Al-terminated θ-CuAl2(100) roughened by 0.5 monolayer of its own atoms on random lattice sites, mean of 2 samples, cut with its top layer 1.09 Å above the next (Al) layer, 115 Å² surface cell by r2SCAN + Boltzmann transport (remark: this method missed its lab check on pure metals; the bare face reconstructs in this cell) → 1 - p (0 for a specular surface) 0.766, direction-averaged (ρ − ρ_bulk)·d per surface of a thick film 11.17 μΩ cm nm, one surface's contribution to (ρ − ρ0)d in a thick film with current along [001] 10.00 μΩ cm nm, one surface's contribution to (ρ − ρ0)d in a thick film with current along [010] 12.34 μΩ cm nm
MnP-type NiSi(010) with one H adatom per surface cell, slab supercell with a 114 Å² surface area per side by PBEsol + Boltzmann transport (remark: the same calculation in r2SCAN missed its lab check on pure metals) → 1 - p (0 for a specular surface) 0.615, direction-averaged (ρ − ρ_bulk)·d per surface of a thick film 13.36 μΩ cm nm, one surface's contribution to (ρ − ρ0)d in a thick film with current along [100] 10.28 μΩ cm nm, one surface's contribution to (ρ − ρ0)d in a thick film with current along [001] 16.44 μΩ cm nm, cross section for diffuse scattering per defect 25.2 Å², Δ(ρd) at 1 defect/nm², relative to the clean surface 5.47 μΩ cm nm
CrB-type ScSi(010), Sc termination, smooth bare surface, cleaved so that the top layer lies 0.58 Å above the next layer, (Si), 1×1 cell by LAK + Boltzmann transport (remark: the same calculation in r2SCAN missed its lab check on pure metals) → 1 - p (0 for a specular surface) 0.037, direction-averaged (ρ − ρ_bulk)·d per surface of a thick film 1.26 μΩ cm nm, one surface's contribution to (ρ − ρ0)d in a thick film with current along [001] 1.37 μΩ cm nm, one surface's contribution to (ρ − ρ0)d in a thick film with current along [100] 1.14 μΩ cm nm, degree of diffuse electron scattering 1 - p without relaxation (0 when purely specular) 0.035, (ρ_film − ρ0)·t/2 for a thick film with two identical, totally diffuse surfaces 34.38 μΩ cm nm
bcc Mo(211) roughened by 0.5 monolayer of its own atoms on random lattice sites and then with 4.1 Cl atoms per nm², deposited at random and annealed, averaged over 2 configurations, surface cell area 146 Å² by LAK + Boltzmann transport (remark: the same calculation in r2SCAN missed its lab check) → 1 - p (0 for a specular surface) 0.796, direction-averaged (ρ − ρ_bulk)·d per surface of a thick film 9.44 μΩ cm nm, one surface's contribution to (ρ − ρ0)d in a thick film with current along [1-1-1] 8.13 μΩ cm nm, one surface's contribution to (ρ − ρ0)d in a thick film with current along [01-1] 10.74 μΩ cm nm
fcc Rh(100) roughened by a half-monolayer strip of its own atoms between two straight steps, inter-step distance around 13.4 Å, slab cross-section 72 Å² by r2SCAN + Boltzmann transport (remark: this method missed its lab check) → 1 - p (0 for a specular surface) 0.628, direction-averaged (ρ − ρ_bulk)·d per surface of a thick film 4.18 μΩ cm nm, thick-film resistivity increase times thickness per surface for current along [011], parallel to the steps 3.48 μΩ cm nm, surface-scattering resistivity × thickness per surface of a thick film, for transport across the steps along [01-1] 4.87 μΩ cm nm
fluorite AuAl2(110) with a flat, clean surface, slab supercell with a 153 Å² surface area per side by LAK + Boltzmann transport (remark: the same calculation in r2SCAN missed its lab check on pure metals; the bare face reconstructs in this cell) → 1 - p (0 for a specular surface) 0.281, direction-averaged (ρ − ρ_bulk)·d per surface of a thick film 5.00 μΩ cm nm, one surface's contribution to (ρ − ρ0)d in a thick film with current along [1-10] 3.48 μΩ cm nm, one surface's contribution to (ρ − ρ0)d in a thick film with current along [001] 6.52 μΩ cm nm, degree of diffuse electron scattering 1 - p without relaxation (0 when purely specular) 0.215, (ρ_film − ρ0)·t/2 for a thick film with two identical, totally diffuse surfaces 17.77 μΩ cm nm
P-3m1 Pt2Al3(01-12) with a flat, clean surface, primitive surface unit cell by r2SCAN + Boltzmann transport (remark: this method missed its lab check on pure metals) → 1 - p (0 for a specular surface) 0.512, direction-averaged (ρ − ρ_bulk)·d per surface of a thick film 14.80 μΩ cm nm, one surface's contribution to (ρ − ρ0)d in a thick film with current along [2-1-10] 2.89 μΩ cm nm, one surface's contribution to (ρ − ρ0)d in a thick film with current along [01-1-1] 26.57 μΩ cm nm, degree of diffuse electron scattering 1 - p without relaxation (0 when purely specular) 0.499, (ρ_film − ρ0)·t/2 for a thick film with two identical, totally diffuse surfaces 28.88 μΩ cm nm
hcp Ru(11-20) with 7.5 nm⁻² of H, randomly deposited and then annealed, averaged over 2 configurations, surface cell area 80 Å² by LAK + Boltzmann transport (remark: the same calculation in r2SCAN missed its lab check) → 1 - p (0 for a specular surface) 0.746, direction-averaged (ρ − ρ_bulk)·d per surface of a thick film 5.73 μΩ cm nm, one surface's contribution to (ρ − ρ0)d in a thick film with current along [0001] 3.05 μΩ cm nm, one surface's contribution to (ρ − ρ0)d in a thick film with current along [1-100] 8.41 μΩ cm nm
fcc Cu(111) under a graphene monolayer, 89 Å² surface cell by r2SCAN + Boltzmann transport (remark: this method missed its lab check; the layer has no moiré or disorder to scatter from) → 1 - p (0 for a specular surface) 0.199, surface-scattering contribution to the resistivity–thickness product per surface, thick-film limit 2.32 μΩ cm nm
Pt2Si (I4/mmm) (101) plane, Pt-terminated, no roughness or adsorbates, cleaved so that the top layer lies 0.82 Å above the next layer, (Si), 1×1 cell by r2SCAN + Boltzmann transport (remark: this method missed its lab check on pure metals) → 1 - p (0 for a specular surface) 0.729, direction-averaged (ρ − ρ_bulk)·d per surface of a thick film 18.81 μΩ cm nm, one surface's contribution to (ρ − ρ0)d in a thick film with current along [010] 17.07 μΩ cm nm, one surface's contribution to (ρ − ρ0)d in a thick film with current along [10-1] 20.60 μΩ cm nm, degree of diffuse electron scattering 1 - p without relaxation (0 when purely specular) 0.682, (ρ_film − ρ0)·t/2 for a thick film with two identical, totally diffuse surfaces 25.82 μΩ cm nm
Al-terminated L12 Al3Li(100) with a flat, clean surface, primitive surface cell by PBEsol + Boltzmann transport (remark: the same calculation in r2SCAN missed its lab check on pure metals) → 1 - p (0 for a specular surface) 0.071, surface-scattering contribution to the resistivity–thickness product per surface, thick-film limit 1.05 μΩ cm nm, degree of diffuse electron scattering 1 - p without relaxation (0 when purely specular) 0.071, (ρ_film − ρ0)·t/2 for a thick film with two identical, totally diffuse surfaces 14.94 μΩ cm nm
bcc W(110) with an ordered adlayer of one O atom per primitive surface cell, primitive surface unit cell by PBEsol+SOC + Boltzmann transport (remark: the same calculation in r2SCAN missed its lab check; the layer's order was imposed; the layer has no moiré or disorder to scatter from) → 1 - p (0 for a specular surface) 0.074, direction-averaged (ρ − ρ_bulk)·d per surface of a thick film 1.17 μΩ cm nm, one surface's contribution to (ρ − ρ0)d in a thick film with current along [001] 0.39 μΩ cm nm, one surface's contribution to (ρ − ρ0)d in a thick film with current along [1-10] 2.00 μΩ cm nm
fcc Al(100) with 0.5 ML of Al adatoms on random lattice sites, averaged over 2 configurations, surface cell area 128 Å² by PBEsol + Boltzmann transport (remark: the same calculation in r2SCAN missed its lab check) → 1 - p (0 for a specular surface) 0.620, surface-scattering contribution to the resistivity–thickness product per surface, thick-film limit 6.56 μΩ cm nm
Si-terminated fluorite CoSi2(111) with one adsorbed O atom per cell, cut with its top layer 0.77 Å above the next (Co) layer, 147 Å² surface cell by r2SCAN + Boltzmann transport (remark: this method missed its lab check on pure metals) → 1 - p (0 for a specular surface) 0.606, surface-scattering contribution to the resistivity–thickness product per surface, thick-film limit 11.44 μΩ cm nm, cross section for diffuse scattering per defect 42.9 Å², Δ(ρd) at 1 defect/nm², relative to the clean surface 8.10 μΩ cm nm
CsCl-type RuAl with a smooth, uncontaminated (110) surface, slab supercell with a 101 Å² surface area per side by LAK + Boltzmann transport (remark: the same calculation in r2SCAN missed its lab check on pure metals) → 1 - p (0 for a specular surface) 0.408, direction-averaged (ρ − ρ_bulk)·d per surface of a thick film 4.47 μΩ cm nm, one surface's contribution to (ρ − ρ0)d in a thick film with current along [001] 0.47 μΩ cm nm, one surface's contribution to (ρ − ρ0)d in a thick film with current along [1-10] 8.47 μΩ cm nm, degree of diffuse electron scattering 1 - p without relaxation (0 when purely specular) 0.407, (ρ_film − ρ0)·t/2 for a thick film with two identical, totally diffuse surfaces 10.95 μΩ cm nm
titanium adsorption system on fcc iridium (111) with one adsorbed atom per cell, slab supercell with a 102 Å² surface area per side by PBEsol + Boltzmann transport (remark: the same calculation in r2SCAN missed its lab check) → 1 - p (0 for a specular surface) 0.705, surface-scattering contribution to the resistivity–thickness product per surface, thick-film limit 4.14 μΩ cm nm, cross section for diffuse scattering per defect 17.4 Å², Δ(ρd) at 1 defect/nm², relative to the clean surface 1.02 μΩ cm nm
Si-terminated fluorite NiSi2(111) with an ordered adlayer of one H atom per primitive surface cell, cut with its top layer 0.78 Å above the next (Ni) layer, primitive surface cell by PBEsol + Boltzmann transport (remark: the same calculation in r2SCAN missed its lab check on pure metals; the layer's order was imposed; the layer has no moiré or disorder to scatter from) → 1 - p (0 for a specular surface) 0.503, surface-scattering contribution to the resistivity–thickness product per surface, thick-film limit 14.26 μΩ cm nm
Pmmn Cu3Al(100) under a thin melt-quenched TiN layer, layer of 43 atoms per nm², mean of 2 samples, 92 Å² surface cell, with the a axis shorter than b by PBEsol + Boltzmann transport (remark: the same calculation in r2SCAN missed its lab check on pure metals; a learned potential made the layer; so thin a layer can crystallize, which makes the result depend on the cell) → 1 - p (0 for a specular surface) 0.923, direction-averaged (ρ − ρ_bulk)·d per surface of a thick film 14.90 μΩ cm nm, one surface's contribution to (ρ − ρ0)d in a thick film with current along [001] 13.68 μΩ cm nm, one surface's contribution to (ρ − ρ0)d in a thick film with current along [010] 16.12 μΩ cm nm
CsCl-type IrAl(110) with one adsorbed S atom per cell, 101 Å² surface cell by PBEsol+SOC + Boltzmann transport (remark: the same calculation in r2SCAN missed its lab check on pure metals; a wider cell would probably scatter more) → 1 - p (0 for a specular surface) 0.297, direction-averaged (ρ − ρ_bulk)·d per surface of a thick film 12.90 μΩ cm nm, one surface's contribution to (ρ − ρ0)d in a thick film with current along [001] 7.72 μΩ cm nm, one surface's contribution to (ρ − ρ0)d in a thick film with current along [1-10] 17.94 μΩ cm nm, cross section for diffuse scattering per defect 10.5 Å², Δ(ρd) at 1 defect/nm², relative to the clean surface 4.55 μΩ cm nm
Si-terminated MnP-type IrSi(001) with a flat, clean surface, cut with its top layer 0.79 Å above the next (Si) layer, primitive surface cell by LAK + Boltzmann transport (remark: the same calculation in r2SCAN missed its lab check on pure metals) → 1 - p (0 for a specular surface) 0.522, direction-averaged (ρ − ρ_bulk)·d per surface of a thick film 50.08 μΩ cm nm, one surface's contribution to (ρ − ρ0)d in a thick film with current along [010] 0.39 μΩ cm nm, one surface's contribution to (ρ − ρ0)d in a thick film with current along [100] 99.78 μΩ cm nm, degree of diffuse electron scattering 1 - p without relaxation (0 when purely specular) 0.558, (ρ_film − ρ0)·t/2 for a thick film with two identical, totally diffuse surfaces 95.97 μΩ cm nm
D019 Al3Y(0001) roughened by 0.5 monolayer of its own atoms on random lattice sites, averaged over 2 configurations, surface cell area 137 Å² by PBEsol + Boltzmann transport (remark: the same calculation in r2SCAN missed its lab check on pure metals) → 1 - p (0 for a specular surface) 0.722, surface-scattering contribution to the resistivity–thickness product per surface, thick-film limit 43.99 μΩ cm nm
MnP-type RhSi(010) + 15.6 O/nm² (random deposition, annealed), averaged over 2 configurations, surface cell area 142 Å² by PBEsol + Boltzmann transport (remark: the same calculation in r2SCAN missed its lab check on pure metals) → 1 - p (0 for a specular surface) 0.911, direction-averaged (ρ − ρ_bulk)·d per surface of a thick film 174.52 μΩ cm nm, one surface's contribution to (ρ − ρ0)d in a thick film with current along [100] 301.94 μΩ cm nm, one surface's contribution to (ρ − ρ0)d in a thick film with current along [001] 47.19 μΩ cm nm
Al-terminated CsCl-type NiAl(100) roughened by 0.25 monolayer of its own atoms on random lattice sites, averaged over 2 configurations, surface cell area 131 Å² by r2SCAN + Boltzmann transport (remark: this method missed its lab check on pure metals) → 1 - p (0 for a specular surface) 0.759, surface-scattering contribution to the resistivity–thickness product per surface, thick-film limit 8.64 μΩ cm nm
clean, flat fcc Cu(322) surface, primitive surface unit cell by LAK + Boltzmann transport (remark: the same calculation in r2SCAN missed its lab check) → 1 - p (0 for a specular surface) 0.371, direction-averaged (ρ − ρ_bulk)·d per surface of a thick film 4.37 μΩ cm nm, one surface's contribution to (ρ − ρ0)d in a thick film with current along [01-1] 3.34 μΩ cm nm, one surface's contribution to (ρ − ρ0)d in a thick film with current along [4-3-3] 5.40 μΩ cm nm, degree of diffuse electron scattering 1 - p without relaxation (0 when purely specular) 0.375, (ρ_film − ρ0)·t/2 for a thick film with two identical, totally diffuse surfaces 11.78 μΩ cm nm
flat, adsorbate-free V-terminated (10-10) surface of C40-VSi2, cleaved so that the top layer lies 0.64 Å above the next layer, (Si), 1×1 cell by PBEsol + Boltzmann transport (remark: the same calculation in r2SCAN missed its lab check on pure metals) → 1 - p (0 for a specular surface) 0.394, direction-averaged (ρ − ρ_bulk)·d per surface of a thick film 10.67 μΩ cm nm, one surface's contribution to (ρ − ρ0)d in a thick film with current along [1-210] 13.28 μΩ cm nm, one surface's contribution to (ρ − ρ0)d in a thick film with current along [0001] 8.05 μΩ cm nm, degree of diffuse electron scattering 1 - p without relaxation (0 when purely specular) 0.366, (ρ_film − ρ0)·t/2 for a thick film with two identical, totally diffuse surfaces 27.08 μΩ cm nm
MnP-type PdSi(010) with one C adatom per surface cell, slab supercell with a 137 Å² surface area per side by LAK + Boltzmann transport (remark: the same calculation in r2SCAN missed its lab check on pure metals) → 1 - p (0 for a specular surface) 0.794, direction-averaged (ρ − ρ_bulk)·d per surface of a thick film 17.99 μΩ cm nm, one surface's contribution to (ρ − ρ0)d in a thick film with current along [100] 15.12 μΩ cm nm, one surface's contribution to (ρ − ρ0)d in a thick film with current along [001] 20.85 μΩ cm nm, cross section for diffuse scattering per defect 42.1 Å², Δ(ρd) at 1 defect/nm², relative to the clean surface 9.53 μΩ cm nm
Pd/Si-terminated Fe2P-type Pd2Si(0001) with a flat, clean surface, cut with its top layer 1.75 Å above the next (Pd/Si) layer, termination variant 2, primitive surface cell by LAK + Boltzmann transport (remark: the same calculation in r2SCAN missed its lab check on pure metals) → 1 - p (0 for a specular surface) 0.114, surface-scattering contribution to the resistivity–thickness product per surface, thick-film limit 5.48 μΩ cm nm, degree of diffuse electron scattering 1 - p without relaxation (0 when purely specular) 0.094, (ρ_film − ρ0)·t/2 for a thick film with two identical, totally diffuse surfaces 48.09 μΩ cm nm
flat, adsorbate-free Co-terminated (111) surface of B20-CoSi, cleaved so that the top layer lies 0.71 Å above the next layer, (Si), 1×1 cell by r2SCAN + Boltzmann transport (remark: this method missed its lab check on pure metals; leaves out conduction by topological surface states; a lower electronic state was found but not used) → 1 - p (0 for a specular surface) 0.441, surface-scattering contribution to the resistivity–thickness product per surface, thick-film limit 99.31 μΩ cm nm, degree of diffuse electron scattering 1 - p without relaxation (0 when purely specular) 0.460, (ρ_film − ρ0)·t/2 for a thick film with two identical, totally diffuse surfaces 225.39 μΩ cm nm
Pnma Rh2Si(010) with one adsorbed C atom per cell, slab supercell with a 80 Å² surface area per side by r2SCAN + Boltzmann transport (remark: this method missed its lab check on pure metals; a wider cell would probably scatter more) → 1 - p (0 for a specular surface) 0.613, direction-averaged (ρ − ρ_bulk)·d per surface of a thick film 14.41 μΩ cm nm, one surface's contribution to (ρ − ρ0)d in a thick film with current along [100] 18.96 μΩ cm nm, one surface's contribution to (ρ − ρ0)d in a thick film with current along [001] 9.86 μΩ cm nm, cross section for diffuse scattering per defect 13.8 Å², Δ(ρd) at 1 defect/nm², relative to the clean surface 3.23 μΩ cm nm
(110)-oriented PtAl2 (calcium fluoride structure) with adsorbed fluorine at one atom per surface cell, slab supercell with a 148 Å² surface area per side by r2SCAN + Boltzmann transport (remark: this method missed its lab check on pure metals) → 1 - p (0 for a specular surface) 0.459, direction-averaged (ρ − ρ_bulk)·d per surface of a thick film 6.67 μΩ cm nm, one surface's contribution to (ρ − ρ0)d in a thick film with current along [1-10] 5.71 μΩ cm nm, one surface's contribution to (ρ − ρ0)d in a thick film with current along [001] 7.63 μΩ cm nm, cross section for diffuse scattering per defect 14.0 Å², Δ(ρd) at 1 defect/nm², relative to the clean surface 2.04 μΩ cm nm
Al-terminated θ-CuAl2(110) under a graphene monolayer, cut with its top layer 1.35 Å above the next (Al) layer, termination variant 1, 163 Å² surface cell by PBEsol + Boltzmann transport (remark: the same calculation in r2SCAN missed its lab check on pure metals) → 1 - p (0 for a specular surface) 0.373, direction-averaged (ρ − ρ_bulk)·d per surface of a thick film 4.66 μΩ cm nm, one surface's contribution to (ρ − ρ0)d in a thick film with current along [001] 3.83 μΩ cm nm, one surface's contribution to (ρ − ρ0)d in a thick film with current along [1-10] 5.50 μΩ cm nm
P21/m AuAl(010) with one adsorbed F atom per cell, 160 Å² surface cell, cell with β = 92° by PBEsol + Boltzmann transport (remark: the same calculation in r2SCAN missed its lab check on pure metals; a wider cell would probably scatter more) → 1 - p (0 for a specular surface) 0.270, direction-averaged (ρ − ρ_bulk)·d per surface of a thick film 5.42 μΩ cm nm, one surface's contribution to (ρ − ρ0)d in a thick film with current along [100] 7.22 μΩ cm nm, added resistivity times thickness per surface of a thick film (current perpendicular to [100]) 3.63 μΩ cm nm, cross section for diffuse scattering per defect 7.6 Å², Δ(ρd) at 1 defect/nm², relative to the clean surface 1.52 μΩ cm nm